First-principles data

At the DFT (PBEsol) level, tetragonal Ru₂LaSi₂ (1 0 5) (I4/mmm) shows an E_surf of 1.75 J/m2.
At the Boltzmann equation in the hybrid HSE06 level, YGaO3 (R-3) shows a relative coherence contribution to the lattice thermal conductivity at 300 K (BTE, HSE06) of 9.91 %, a highest-to-lowest directional ratio of lattice thermal conductivity κl at 300 K obtained by solving the BTE with HSE06 of 1.04, a HSE06 lattice thermal conductivity along the least conductive direction at 300 K of 5.77 W m⁻¹ K⁻¹, an average phonon linewidth-to-frequency ratio at 300 K from the Boltzmann transport equation with HSE06 of 3.53 % and a mean phonon thermal conductivity at 300 K from Boltzmann transport with the HSE06 hybrid functional of 5.86 W m⁻¹ K⁻¹.
At the DFT (r2SCAN) level, the (111) surface of Ti2NbBi (P42/mmc) shows a work function Φ of 3.72 eV.
At the Boltzmann equation in r2SCAN, with Si's mass set to 116.2 level, orthorhombic MgSiAsP (I2₁2₁2₁) (temperature: 300, mass of: Si, mass: 116.2) shows a coherence fraction κC/(κP + κC) at 300 K from r2SCAN BTE calculations with one element's mass modified of 0.51 %, a Γ_4ph/Γ_total of heat-carrying phonons at 300 K (r2SCAN, BTE, mass of one element changed) of 6.2 %, a Λ50 at 300 K (phonon BTE, r2SCAN, mass of one element changed) of 221.0 nm, a κL along a at 300 K (BTE, r2SCAN, one element's mass modified) of 15.62 W m⁻¹ K⁻¹, a b-direction κph at 300 K from the Peierls–Boltzmann equation at the r²SCAN level, with one element assigned a different atomic mass of 16.11 W m⁻¹ K⁻¹ and a κL along c at 300 K (r2SCAN BTE, mass of one atomic species changed) of 16.50 W m⁻¹ K⁻¹.
At the DFT (r2SCAN) level, tetragonal Zn₁₂Sc (I4/mmm) shows a magnetic moment per atom of 0.00 μB/atom.
According to DFT (r2SCAN), RuLuSr₂O₆ double perovskite has a K0 of 156 GPa.
According to DFT (r2SCAN), Nb2B (I4/mcm) has a heat of formation of -0.51 eV atom⁻¹.
According to DFT (r2SCAN), cubic AlPd₆Li (Fm3̄m) has a mean atomic volume of 14.4 Å³ per atom.
At the r2SCANh level, tetragonal CdMgSi₂P₄ (I4̄) shows a static εr of 10.5.
According to phonons alone in r2SCAN, at 300 K, rhombohedral Cu₈Sc₃Li (R3m) has an electron MFP at 300 K (r²SCAN, incl. SOC correction if any) of 5.3 nm and an intrinsic (phonon-limited) resistivity ρe-ph at T = 300 K (r²SCAN plus SOC correction, if any) of 27.29 uOhm cm.
At the DFT (r2SCAN) level, monoclinic ZrHf₄N₆ (1 0 1̄) (C2/m) shows a work function Φ of 2.50 eV.
According to DFT (r2SCAN), PrLuO3 (Pnma) has a K0 of 158 GPa.
According to HSEsol, zinc-blende GaSb (F-43m) has a magnetic moment per atom of 0.00 μB/atom.
According to r2SCAN+U, triclinic V₆Ag₁₁O₂₆ (P1̄) has a largest atomic magnetic moment of 0.41 μ_B and a magnetic polarization J of 0.00 T.
According to Boltzmann equation in r2SCAN, Cu2MgSiS4 (Pmn21) has a ratio of coherence conductivity κc to total lattice thermal conductivity κL at 300 K (BTE with the r2SCAN functional) of 4.00 %, a max/min LTC anisotropy at 300 K (DFT-r2SCAN + BTE) of 1.30, a minimum over directions of the lattice thermal conductivity κl at 300 K from r2SCAN Boltzmann transport of 4.15 W m⁻¹ K⁻¹, a mean relative spectral width of the phonon modes at 300 K from Boltzmann transport theory at the r²SCAN level of 2.70 % and an orientationally averaged κ_lat at 300 K from r2SCAN of 4.84 W m⁻¹ K⁻¹.
According to r2SCAN+rVV10, kyawthuite (BiSbO4) (C2/c) has a magnetic moment per atom of 0.00 μB/atom.
According to DFT (r2SCAN), tetragonal Ni₄Mn (I4/m) has a heat of formation of -0.11 eV atom⁻¹.
At the DFT (r2SCAN) level, the (110) surface of V6CoNi (Pm-3) (no spin) shows an E_surf of 3.39 J/m2.
At the DFT (r2SCAN) level, hexagonal RuHfSi (P6̄2m) shows a calculated E_gap of 0.00 eV.
At the DFT (r2SCAN) level, the (221) surface of SmRh (Pm-3m) shows an E_surf of 1.28 J/m2.
At the r2SCAN+rVV10 level, the (010) surface of BaAg2SnS4 (I222) shows an ionization energy of 5.56 eV.
At the DFT (r2SCAN) level, hexagonal HfSc (101̄1) (P6̄m2) shows an E_surf of 1.62 J/m2.
According to DFT (r2SCAN), monoclinic Sc₃AsSe₂ (C2/c) has a ξ_clean (r²SCAN) of 5528 nm, a London magnetic penetration depth of the defect-free crystal from r2SCAN of 53 nm, a twice the first moment of the Eliashberg function α²F(ω) in r2SCAN of 159 meV² and an α²F-weighted log-average phonon energy from r2SCAN of 19.2 meV.
At the DFT (r2SCAN) level, rhombohedral Th₃AsN₃ (R3̄) shows an ε∞ of 8.91, a lowest zone-center optical phonon frequency of 94 1/cm, a frequency of the highest optical mode at the Γ point (LO–TO splitting included) of 583 1/cm, a lowest polar phonon frequency of 99 1/cm and a static birefringence Δn(0) of 0.0614.
At the DFT (r2SCAN) level, monoclinic InCu₂S₃ (Cc) shows a K0 of 78 GPa.
According to TASK, kesterite silver zinc tin sulfide has a calculated E_gap of 1.63 eV.
According to r2SCAN+rVV10, Bi6MoO12 (R-3) has a ρ of 8.92 g/cc, a decomposition energy (negative if stable) of 27 meV/atom and a cohesive energy Ec of 4.42 eV atom⁻¹.
At the r2SCAN+U level, rhombohedral Ta₂Cr₂O₁₁ (R3̄m) shows a heat of formation of -2.33 eV atom⁻¹.
At the DFT (r2SCAN) level, tetragonal In₃CdCa₄ (I4/mmm) shows a mean atomic volume of 28.2 Å³ per atom.
At the DFT (r2SCAN) level, tetragonal BeMgSi₂P₄ (I4̄) shows a K0 of 88 GPa.
At the DFT (r2SCAN) level, orthorhombic AlY₂Ge₂Si (1 0 1) (Pnma) shows an E_surf of 0.90 J/m2.
At the derived from AMSET without the carriers' screening of phonons (r2SCAN's bands fitted to HSE06's, with spin-orbit coupling), and from the phonons' Boltzmann equation (r2SCAN) level, orthorhombic AlCuSeS (I2₁2₁2₁) shows a p-type zT_max at 600 K with κ_lat extrapolated from 300 K of 0.339.